Compound & Space group & System & expt. & Theory & Remark & Result \\
\hline
In4B2As5Sb & P3m1, no. 156 & - & - & r2SCAN & - & C44 25.43 GPa; VRH Poisson's ratio 0.318; Vickers hardness (empirical model) 3.929 GPa; polycrystalline longitudinal sound velocity 4.202 km/s; polycrystalline shear wave velocity 2.172 km/s; Debye characteristic temperature from elastic data 249.2 K \\
6H-SiC & P63mc, no. 186 & - & C44 = 168 GPa (6H, single crystal, 298 K, mixed polytype specimen, predominantly 6H), Poisson's ratio = 0.16 (α (mainly 6H), ceramic, pressureless sintered with B, residual graphite, density 3.163 g/cm3, ultrasonic wave speeds), Vickers hardness = 25 GPa (6H, approximate value, substrate in annealed joint), longitudinal speed of sound = 13300 m/s (6H, 300 K, ultrasonic resonance), Debye temperature = 1200 K (6H, 300 K); SiC (phase not stated): transverse speed of sound = 7.27 km/s & MACE-MPA-0 (machine-learned potential) & - & C44 136.7 GPa; VRH Poisson's ratio 0.203; Vickers hardness (empirical model) 24.39 GPa; polycrystalline longitudinal sound velocity 11.73 km/s; polycrystalline shear wave velocity 7.159 km/s; Debye characteristic temperature from elastic data 1073 K \\
Cd4SnSe5 & I4/mmm & - & - & MACE-MPA-0 (machine-learned potential) & - & C44 20.65 GPa; VRH Poisson's ratio 0.306; polycrystalline longitudinal sound velocity 3.597 km/s; polycrystalline shear wave velocity 1.901 km/s; Debye characteristic temperature from elastic data 218.2 K \\
Fe4Ni5 & I4/mmm, no. 139 & - & - & PBEsol & doubtful: the cell is unstable against strain in DFT & C44 112.1 GPa; VRH Poisson's ratio 0.341; polycrystalline longitudinal sound velocity 5.936 km/s; polycrystalline shear wave velocity 2.919 km/s; Debye characteristic temperature from elastic data 441.6 K \\
RbRhS2 & R-3m, no. 166 & - & - & PET-OMat-S (machine-learned potential) & - & C44 30.92 GPa; VRH Poisson's ratio 0.271; polycrystalline longitudinal sound velocity 4.656 km/s; polycrystalline shear wave velocity 2.608 km/s; Debye characteristic temperature from elastic data 311.1 K \\
Nb2PtCo3 & R-3m, no. 166 & - & - & MACE-MPA-0 (machine-learned potential) & - & C44 77.06 GPa; VRH Poisson's ratio 0.347; polycrystalline longitudinal sound velocity 5.465 km/s; polycrystalline shear wave velocity 2.648 km/s; Debye characteristic temperature from elastic data 369.7 K \\
SNAS (Sr3Al3Si2NbO14) & - & - & - & CHGNet 0.3.0+D3(BJ) (machine-learned potential) & - & C44 45.19 GPa; VRH Poisson's ratio 0.310; polycrystalline longitudinal sound velocity 6.118 km/s; polycrystalline shear wave velocity 3.210 km/s; Debye characteristic temperature from elastic data 456.1 K \\
La2Pt5Si2 & P4/mmm, no. 123 & - & - & SevenNet-0 (machine-learned potential) & - & C44 32.30 GPa; VRH Poisson's ratio 0.403; polycrystalline longitudinal sound velocity 3.617 km/s; polycrystalline shear wave velocity 1.456 km/s; Debye characteristic temperature from elastic data 184.9 K \\
MnCo2Pd9 & P4/mmm & - & - & PET-OMat-S (machine-learned potential) & - & C44 86.51 GPa; VRH Poisson's ratio 0.324; polycrystalline longitudinal sound velocity 4.638 km/s; polycrystalline shear wave velocity 2.369 km/s; Debye characteristic temperature from elastic data 322.9 K \\
Hf2CoAl3 & P63/mmc & - & - & HSE06 & doubtful & C44 99.19 GPa; VRH Poisson's ratio 0.183; polycrystalline longitudinal sound velocity 5.573 km/s; polycrystalline shear wave velocity 3.471 km/s; Debye characteristic temperature from elastic data 446.5 K \\
Pd6In2SnSb & P-6m2, no. 187 & - & - & PET-OMat-S (machine-learned potential) & - & C44 20.75 GPa; VRH Poisson's ratio 0.414; polycrystalline longitudinal sound velocity 3.811 km/s; polycrystalline shear wave velocity 1.460 km/s; Debye characteristic temperature from elastic data 183.4 K \\
YZr8 & P6/mmm & - & - & MACE-MPA-0 (machine-learned potential) & - & C44 31.81 GPa; VRH Poisson's ratio 0.301; polycrystalline longitudinal sound velocity 4.694 km/s; polycrystalline shear wave velocity 2.506 km/s; Debye characteristic temperature from elastic data 289.7 K \\
Hg6S4SeTe & P3m1, no. 156 & - & - & PET-OMat-S (machine-learned potential) & - & C44 12.29 GPa; VRH Poisson's ratio 0.350; polycrystalline longitudinal sound velocity 2.919 km/s; polycrystalline shear wave velocity 1.404 km/s; Debye characteristic temperature from elastic data 152.6 K \\
Hg5ZnSTe5 & P3m1, no. 156 & - & - & PBEsol & - & C44 12.34 GPa; VRH Poisson's ratio 0.354; polycrystalline longitudinal sound velocity 2.895 km/s; polycrystalline shear wave velocity 1.378 km/s; Debye characteristic temperature from elastic data 145.6 K \\
VCrCo6 & P-6m2, no. 187 & - & - & PET-OMat-S (machine-learned potential) & - & C44 105.2 GPa; VRH Poisson's ratio 0.225; polycrystalline longitudinal sound velocity 6.332 km/s; polycrystalline shear wave velocity 3.772 km/s; Debye characteristic temperature from elastic data 563.4 K \\
spinel Mg2GeO4 & - & - & C44 = 126 GPa (spinel, single crystal, 298 K), longitudinal speed of sound = 8.54 km/s (spinel, polycrystal), transverse speed of sound = 4.9 km/s (spinel, polycrystal) & r2SCAN & - & C44 125.4 GPa; VRH Poisson's ratio 0.249; polycrystalline longitudinal sound velocity 8.645 km/s; polycrystalline shear wave velocity 4.999 km/s; Debye characteristic temperature from elastic data 766.9 K \\
HfRuGe & P-6m2, no. 187 & cell parameters taken from NbRuGe & - & PET-OMAD-S (machine-learned potential) & - & C44 49.03 GPa; VRH Poisson's ratio 0.367; polycrystalline longitudinal sound velocity 5.011 km/s; polycrystalline shear wave velocity 2.299 km/s; Debye characteristic temperature from elastic data 312.2 K \\
Sc8TiP6 & R-3, no. 148 & under 1.5 GPa & - & PET-OMAD-S (machine-learned potential) & - & C44 58.50 GPa; VRH Poisson's ratio 0.267; polycrystalline longitudinal sound velocity 6.250 km/s; polycrystalline shear wave velocity 3.525 km/s; Debye characteristic temperature from elastic data 436.8 K \\
NbTi4N5 & I4/mmm, no. 139 & - & - & SevenNet-0 (machine-learned potential) & - & C44 68.62 GPa; VRH Poisson's ratio 0.321; polycrystalline longitudinal sound velocity 8.752 km/s; polycrystalline shear wave velocity 4.496 km/s; Debye characteristic temperature from elastic data 697.3 K \\
TiCo4Pt & F-43m, no. 216 & - & - & LDA & - & C44 101.7 GPa; maximum spin magnetic moment on a single atom 1.220 μ_B; magnetocrystalline anisotropy energy (MAE, easy axis positive) 0.000 meV/atom; uniaxial magnetocrystalline anisotropy constant Ku (positive for easy axis) 0.000 MJ/m³; orbital magnetic moment of the most magnetic element 0.035 μ_B; VRH Poisson's ratio 0.316 \\
V3NbNi2 & P4/mmm, no. 123 & - & - & SevenNet-l3i5 (machine-learned potential) & - & C44 51.35 GPa; VRH Poisson's ratio 0.407 \\
Pt3Pd4 & R3 & on the lattice of Pt3Ni4 & - & PET-OMat-S (machine-learned potential) & - & C44 80.54 GPa; VRH Poisson's ratio 0.397; polycrystalline longitudinal sound velocity 5.614 km/s; polycrystalline shear wave velocity 2.321 km/s; Debye characteristic temperature from elastic data 332.1 K \\
Ca3Cu2Cd2P4 & P-3m1, no. 164 & - & - & PET-OMAD-S (machine-learned potential) & - & C44 39.93 GPa; VRH Poisson's ratio 0.237; polycrystalline longitudinal sound velocity 5.254 km/s; polycrystalline shear wave velocity 3.085 km/s; Debye characteristic temperature from elastic data 378.6 K \\
W5Ta4Co & P4/mmm & - & - & PET-OMat-S (machine-learned potential) & - & C44 66.42 GPa; VRH Poisson's ratio 0.367; polycrystalline longitudinal sound velocity 4.404 km/s; polycrystalline shear wave velocity 2.016 km/s; Debye characteristic temperature from elastic data 266.2 K \\
ZrScCu & P4/nmm, no. 129 & - & - & SevenNet-l3i5 (machine-learned potential) & - & C44 36.60 GPa; VRH Poisson's ratio 0.331; polycrystalline longitudinal sound velocity 4.589 km/s; polycrystalline shear wave velocity 2.304 km/s; Debye characteristic temperature from elastic data 285.7 K \\
BaTa4C6 & P4/mmm, no. 123 & - & - & SevenNet-0 (machine-learned potential) & - & C44 38.20 GPa; VRH Poisson's ratio 0.336; polycrystalline longitudinal sound velocity 5.326 km/s; polycrystalline shear wave velocity 2.650 km/s; Debye characteristic temperature from elastic data 360.1 K \\
BaMgCu5P2 & P4/mmm, no. 123 & - & - & MACE-MPA-0 (machine-learned potential) & - & C44 35.97 GPa; VRH Poisson's ratio 0.312; polycrystalline longitudinal sound velocity 4.270 km/s; polycrystalline shear wave velocity 2.232 km/s; Debye characteristic temperature from elastic data 288.8 K \\
Nb2Ga & I4/mmm & on the lattice of Nb2Sn & - & PET-MAD-S 1.6 (machine-learned potential) & - & C44 36.53 GPa; VRH Poisson's ratio 0.315; polycrystalline longitudinal sound velocity 4.530 km/s; polycrystalline shear wave velocity 2.355 km/s; Debye characteristic temperature from elastic data 292.2 K \\
TaFeSb & P63mc, no. 186 & - & - & SevenNet-0 (machine-learned potential) & - & C44 34.43 GPa; VRH Poisson's ratio 0.391; polycrystalline longitudinal sound velocity 4.137 km/s; polycrystalline shear wave velocity 1.752 km/s; Debye characteristic temperature from elastic data 228.8 K \\
Ta6VRu & I4/mmm, no. 139 & - & - & PET-MAD-S 1.6 (machine-learned potential) & - & C44 78.36 GPa; VRH Poisson's ratio 0.300; polycrystalline longitudinal sound velocity 4.165 km/s; polycrystalline shear wave velocity 2.226 km/s; Debye characteristic temperature from elastic data 288.6 K \\
KTl2TaSe4 & I-42m, no. 121 & cell parameters taken from RbTl2TaSe4 & - & GAM & - & C44 2.13 GPa \\
CaCo2Si2 & I4/mmm, no. 139 & - & - & PET-OMat-S (machine-learned potential) & - & C44 82.23 GPa; VRH Poisson's ratio 0.216; polycrystalline longitudinal sound velocity 6.709 km/s; polycrystalline shear wave velocity 4.040 km/s; Debye characteristic temperature from elastic data 538.9 K \\